bare TiN(100), surface N atom (bonded to 5 Ti, and to Al of the adsorbate; 0.1 Å above the adsorbate-free surface's top heavy atom) beside intact adsorbed AlMe2Cl, coverage 0.86 per nm² | r²SCAN+rVV10 | N-Ti bond length (min): 2.19 Å | longest N–Ti bond length: 2.21 Å | N(surface)-Al(adsorbate) bond distance: 1.92 Å